Simulation summary

formula	space group	functional	elastic shear modulus [GPa]	modulus of elasticity in tension [GPa]
Nb2W3Mo4	P-3m1	DFT (r2SCAN)	121	315